Within r2SCAN, Ru$_3$Sc$_2$Hf (space group P4/mmm) is found to have a ρλ along the c-axis of 8.948 10⁻¹⁶ Ω m². NiRhLaP$_2$ (space group I-4m2) was studied in PBEsol, where its resistivity ρ at 300 K equals 53.7 micro-ohm cm. Ga$_3$P$_2$As (space group P6$_3$mc) was studied in r²SCAN+D3(BJ), where its computed smallest valence-to-conduction band gap at the same k-point equals 1.401 eV. HfSnSSe$_3$ (space group P3m1) was studied in rVV10, where its computed smallest valence-to-conduction band gap at the same k-point equals 0.987 eV. Within SOGGA, Li2BeZnSb2 (space group P-4m2) (remark: doubtful) is found to have a conduction-band effective mass of 0.29 m₀. Within PBEsol, Co$_3$Fe$_2$Ge (space group P-3m1) (uniaxial strain ∥ [0001]: -1%) (remark: without LO-TO splitting) is found to have an ω$_{max}$(Γ) of 277 cm^-1. Within r2SCAN, Ga$_2$Mg$_4$BaSi (space group P4/mmm) is found to have a cell parameter a of 4.609 angstrom, a lattice parameter c of 9.008 angstrom, a density of 3.489 g/cc and a mean nearest-neighbour distance of 2.811 angstrom. Within LDA, SbRhF$_6$ (space group R-3) is found to have a ΔE$_f$ of -2.08 eV atom⁻¹. Tl$_2$MgSiSe$_4$ (space group I-42m) ((001) in-plane biaxial strain of +2%, no out-of-plane cell relaxation) was studied in SCAN, where its computed smallest valence-to-conduction band gap at the same k-point equals 0.995 eV. PdCoHf$_4$ (space group P4/mmm) was studied in PBEsol, where its net spin moment equals 0.07 Bohr magnetons per atom. Within PBEsol, Fe8Ga2AlZn (space group P-1) is found to have a volume per atom of 11.8 Å³ per atom. Within GAM, In$_5$NP$_2$As$_2$ (space group R3m) (pressure: 4 GPa) is found to have a min. optical phonon freq. at Γ (imag. as negative) of 34.42 cm^-1. Within HSE06, RhPdTi$_2$La (space group Fmm2) is found to have a computed energy band gap of 0.00 eV. Ag5Pt (space group Cmmm) was studied in r2SCAN (remark: without LO-TO splitting), where its ω$_{max}$(Γ) equals 172 cm^-1. Within PBEsol+DMFT, Ti$_3$Y (space group P6$_3$/mmc) (in the unit cell of YZr$_3$) is found to have a largest long-lived d-shell local moment in the paramagnetic state of 0.402 Bohr magnetons, a maximum equal-time d-shell moment of 1.743 Bohr magnetons and a quasiparticle mass enhancement of 1.347. Within AM05, LaNiBi (space group F-43m) (remark: doubtful) is found to have a static ε$_r$ of 26.4.